Relaxed structures from a DFT study of Mo(PhEt)2 adsorbed on Mo(110) precovered with 9.1 NH per nm²

They can include metastable forms and reference structures, such as a clean host or a free molecule. Learned potentials proposed many of the starting structures, and made any amorphous part.

A slab (C16H36Mo101N16), relaxed in rev-vdW-DF2 with the first 50 atoms held:
169
Lattice="13.6343 0 0 -4.5448 12.8545 0 0 0 27.5" pbc="T T F"
Mo 0 0 6
Mo 2.727 0 6
Mo 5.454 0 6
Mo 8.181 0 6
Mo 10.907 0 6
Mo -0.909 2.571 6
Mo 1.818 2.571 6
Mo 4.545 2.571 6
Mo 7.272 2.571 6
Mo 9.998 2.571 6
Mo -1.818 5.142 6
Mo 0.909 5.142 6
Mo 3.636 5.142 6
Mo 6.363 5.142 6
Mo 9.089 5.142 6
Mo -2.727 7.713 6
Mo 0 7.713 6
Mo 2.727 7.713 6
Mo 5.454 7.713 6
Mo 8.181 7.713 6
Mo -3.636 10.284 6
Mo -0.909 10.284 6
Mo 1.818 10.284 6
Mo 4.545 10.284 6
Mo 7.272 10.284 6
Mo 0.909 1.286 8.226
Mo 3.636 1.286 8.226
Mo 6.363 1.286 8.226
Mo 9.089 1.286 8.226
Mo 11.816 1.286 8.226
Mo 0 3.856 8.226
Mo 2.727 3.856 8.226
Mo 5.454 3.856 8.226
Mo 8.181 3.856 8.226
Mo 10.907 3.856 8.226
Mo -0.909 6.427 8.226
Mo 1.818 6.427 8.226
Mo 4.545 6.427 8.226
Mo 7.272 6.427 8.226
Mo 9.999 6.427 8.226
Mo -1.818 8.998 8.226
Mo 0.909 8.998 8.226
Mo 3.636 8.998 8.226
Mo 6.363 8.998 8.226
Mo 9.089 8.998 8.226
Mo -2.727 11.569 8.226
Mo 0 11.569 8.226
Mo 2.727 11.569 8.226
Mo 5.454 11.569 8.226
Mo 8.181 11.569 8.226
Mo 2.698 0.007 10.449
Mo 1.896 2.579 10.45
Mo 0.949 5.138 10.437
Mo -1.797 5.169 10.438
Mo 3.643 5.168 10.446
Mo 6.374 5.157 10.397
Mo 9.097 5.156 10.443
Mo -0.041 7.7 10.447
Mo 2.678 7.702 10.422
Mo 5.412 7.703 10.435
Mo 10.871 7.721 10.433
Mo -0.998 10.276 10.435
Mo 1.718 10.255 10.437
Mo 4.451 10.262 10.434
Mo 7.192 10.274 10.441
Mo 9.926 10.272 10.445
Mo 0.005 0.013 10.455
Mo 5.41 0.025 10.481
Mo 8.145 0.034 10.484
Mo 10.895 0.041 10.496
Mo -0.83 2.582 10.459
Mo 4.6 2.593 10.455
Mo 7.325 2.571 10.514
Mo 10.05 2.589 10.545
Mo 8.152 7.702 10.463
Mo 0.141 3.902 12.636
Mo 5.471 3.954 12.616
Mo -0.847 6.426 12.58
Mo 4.569 6.473 12.555
Mo 2.335 11.516 12.647
Mo 5.052 11.523 12.648
Mo 1.342 1.318 12.732
Mo 4.107 1.304 12.749
Mo 12.218 1.305 12.749
Mo 2.799 3.91 12.661
Mo 11.009 3.875 12.657
Mo 8.184 4.036 12.704
Mo 1.806 6.458 12.689
Mo 7.211 6.539 12.652
Mo 10.013 6.465 12.738
Mo 0.851 9.023 12.686
Mo 3.564 9.021 12.703
Mo 8.966 9.044 12.745
Mo 6.254 9.071 12.703
Mo -3.125 11.52 12.695
Mo -0.422 11.512 12.673
Mo 7.816 11.531 12.662
Mo -1.917 8.973 12.759
Mo 6.829 1.359 12.924
Mo 9.554 1.36 12.942
N 0.958 12.718 13.728
N 6.393 12.705 13.729
N 2.752 0 13.769
N 3.673 12.719 13.755
N -4.521 12.852 13.768
N 9.718 4.81 13.928
N -2.133 7.277 13.946
N 8.599 7.348 13.95
N 5.386 2.47 13.991
N 8.167 2.475 14.042
N -3.254 9.923 14.009
N -0.495 9.873 13.98
N 2.215 9.891 13.97
N 4.917 9.919 13.983
N 7.62 9.958 13.99
N 11.041 2.416 14.058
C 0.391 5.561 14.606
C 1.494 3.327 14.696
H 4.631 6.602 14.787
H 0.916 12.732 14.76
H 3.658 12.686 14.787
H 6.432 12.723 14.759
H -4.494 12.789 14.798
H -1.8 12.794 14.801
C 0.256 4.104 14.883
H -0.492 6.137 14.91
H 1.45 2.254 14.961
H 5.448 2.521 15.017
H -0.718 3.626 15.016
C 2.788 3.993 15.012
H 9.663 4.766 14.955
C 1.671 6.207 15.031
H -2.172 7.281 14.974
H 8.531 7.382 14.974
H -3.298 9.919 15.035
H -0.504 9.913 15.007
H 2.168 9.967 14.994
H 4.889 9.986 15.007
H 7.55 9.97 15.015
H 10.909 2.519 15.073
H 8.161 2.638 15.059
H 3.616 3.354 15.311
C 2.86 5.42 15.278
H 1.643 7.241 15.383
H 5.649 4.577 15.684
C 4.128 6.126 15.679
H 3.838 6.995 16.297
H 12.95 1.614 16.424
C 5.184 5.286 16.386
Mo 1.335 4.632 16.723
H 5.989 5.934 16.762
H 11.4 1.13 17.152
H 4.755 4.731 17.233
H 11.593 3.583 17.322
C 12.386 1.569 17.369
H 12.907 0.88 18.048
C 12.226 2.961 17.981
H -1.128 5.667 18.148
C -0.127 3.721 18.246
H 1.194 1.987 18.27
C -0.174 5.154 18.284
C 1.124 3.072 18.357
C 2.326 3.84 18.543
H 3.286 3.326 18.619
C 1.015 5.914 18.557
H 0.961 7.002 18.62
C 2.248 5.252 18.742
H 11.671 2.877 18.934
H 3.158 5.833 18.903
